| crystal | system | theory | remark | O Bader charge (ground state) [e] | Bader charge of O with the core hole (hole charge included) [e] | extra electrons in the adsorbate's Bader volumes with the core hole relative to the ground state (overestimate of charge transfer) |
|---|---|---|---|---|---|---|
| amorphous SiO2 with 4.1 OH per nm² | O atom (in Cl2MoO; bonded to Mo) of the adsorbed product of the step O-H* + O-MoOCl3* → (O)2MoOCl2* + HCl (earlier: MoOCl4 binds at O-H and loses Cl as HCl), coverage 0.69 per nm² | r2SCAN on r2SCAN+rVV10 geometries | one small patch, and a learned potential made the glass; the surface is metastable, as it has a lower form; the product may have lower forms | -0.69 | -0.45 | 0.38 |